First-principles data

When Mg5Y3 (I4/mmm) (on the lattice of Mg5Sc3) is calculated with HSE06, the computed VBM–CBM gap is 0.0 eV.
When CuZnSb (Cmcm) (on the lattice of CuZnBi) is calculated with rVV10, the DOS within ~0.2 eV of EF is 0.322 states/eV per atom.
When Ge1 S1 Se1 (No. 14) is calculated with PET-OMAD-S+D3(BJ) (machine-learned potential), the bulk modulus B is 22 GPa.
We ran PBEsol+DMFT on Co1 Fe2 (No. 164) (+1.5% biaxial strain in the (0001) plane) and found that its computed VBM–CBM gap is 0.0 eV.
We ran r2SCAN+SOC on TaMo6 (R-3m) (-2% biaxial strain in the (0001) plane) and found that its DOS within ~0.2 eV of EF is 0.457 states/eV per atom, its E_strained − E_unstrained is 16.35 meV per atom and its average in-plane stress (tensile positive) is -8.307 GPa.
We ran PBEsol on V2Cu3Ir3 (P-6m2) (on the lattice of V2Ru3Ir3) and found that its computed VBM–CBM gap is 0.0 eV.
When ordered Al₁.₅Ga₀.₅CO (No. 42) is calculated with SevenNet-l3i5 (machine-learned potential), the bulk modulus B is 161 GPa.
We ran PBEsol on Al3 Ir1 Ti1 W1 (No. 38) and found that its formation energy per atom is -0.4 eV atom⁻¹.
We ran r²SCAN on B2 Ga1 O6 Sr1 (No. 148) (+1% biaxial strain in the (0001) plane) and found that its εzz (z normal to the (0001) plane) is -1.409 %.
We ran r²SCAN on C2 Co1 Sc1 (No. 38) (remark: without LO-TO splitting) and found that its highest phonon wavenumber at q = 0 (without LO–TO splitting) is 1375 cm⁻¹.
When MgSe (magnesium selenide) (No. 160) is calculated with r²SCAN, the a is 4.210 angstrom, the c is 30.71 angstrom, the theoretical density is 3.275 g/cc and the mean NN distance is 2.571 angstrom. In the lab, MgSe (rock salt, Fm-3m) shows a density of 4.21 g/cm³.
We ran PBEsol+SOC on Cu1 In1 (No. 51) and found that its DOS within ~0.2 eV of EF is 0.270 states/eV per atom.
When Mn1 W3 (No. 65) is calculated with SevenNet-l3i5 (machine-learned potential) (remark: doubtful: it relaxed to a cell whose proportions differ from the given one's by over 8%), the mean atomic volume is 15 Å³/atom.
We ran MACE-MPA-0 (machine-learned potential) on Ag1 Mn1 Se2 (No. 122) (remark: not the ground state; without LO-TO splitting) and found that its highest phonon wavenumber at q = 0 (without LO–TO splitting) is 209 cm⁻¹.
We ran r2SCAN+rVV10 on Na4Hg4TeSe3 (Cm) and found that its computed VBM–CBM gap is 1.5 eV.
We ran PBEsol+SOC on Co3N (P6322) and found that its DOS within ~0.2 eV of EF is 1.239 states/eV per atom, its highest spin moment of any atom is 0.918 Bohr magnetons and its maximum absolute site-resolved orbital moment m_orb is 0.032 Bohr magnetons.
When TiVRu2Si4 (P4/mmm) (on the lattice of TiVNi2Si4) is calculated with PET-OMat-S (machine-learned potential), the lowest Γ-point phonon frequency excluding acoustic modes (imaginary reported as negative) is -44.32 cm⁻¹.
When Nb1 Ni2 Sn1 (No. 225) is calculated with HISS, the DOS within ~0.2 eV of EF is 0.323 states/eV per atom and the ⟨vF⟩ is 6.661 10⁵ m/s.
When Al3 La1 Zn1 (No. 119) is calculated with PBEsol, the (ρλ)_ab is 25.55 10⁻¹⁶ Ω m², the c-axis resistivity scaling figure of merit (ρ0λ) is 27.89 10⁻¹⁶ Ω m², the Poisson's ratio (Hill) is 0.292, the isotropic aggregate VP is 5.129 km s⁻¹, the transverse acoustic velocity vT in polycrystalline form is 2.780 km s⁻¹ and the Debye temperature ΘD from the average sound velocity is 339.4 K.
When S2 Te1 Zn3 (No. 119) is calculated with PET-OMat-S (machine-learned potential), the lowest Γ-point phonon frequency excluding acoustic modes (imaginary reported as negative) is 55.43 cm⁻¹, the isotropic average of the lattice thermal conductivity tensor at room temperature is 9.028 W/(m·K), the κph(300 K) perpendicular to the c axis is 10.08 W/(m·K) and the mean phonon thermal conductivity κph at room temperature, excluding phonon-isotope scattering is 9.366 W/(m·K).
We ran mBEEF on B1 Br2 Mg1 Na1 O3 Zn1 (No. 146) and found that its me* is 0.45 m_e.
We ran r²SCAN on Ta1 Ti2 (No. 65) and found that its mean atomic volume is 17 Å³/atom.
We ran r2SCAN+rVV10 on Cd2 Cl1 I5 Mn1 (No. 8) (+1.5% uniaxial strain along [100]) and found that its longest Cd bond length in the first coordination shell is 3.015 angstrom and its average transverse strain is -0.457 %.
When CdZrZn (P4/nmm) is calculated with r²SCAN (remark: doubtful: two programs disagree under PBEsol), the c is 12.08 angstrom.